Calculated properties

| crystal | case | functional | remark | IR intensity per cell with the field normal to the surface [km/mol] |
|---|---|---|---|---|
| clean Si(001)-2×1 | band of the antisymmetric stretch of H bonded to Si and Sn (one mode per cell) at the reacting site after the step SnH4(g) → SnH3* + H* (at neighbouring atoms of two dimers in one row (bare Si and bare Ge)), 2.4 nm² cell | DFT (PBEsol) | not checked against measurements; the product may have lower forms | 75 |
| OH-terminated α-cristobalite SiO$_{2}$(101) with 4.9 single Si-OH groups per nm² | band of the Si-O stretch of OH bonded to Si and Zr (one mode per cell) at the reacting site before the step Zr-O-H* + HfCl4 → Zr-O-HfCl3* + HCl (earlier: ZrCl4 binds at O-H and loses Cl as HCl, then H2O replaces the grafted group's Cl with OH, releasing HCl (three times)), 1.6 nm² surface cell | DFT (PBEsol) | not checked against measurements | 16 |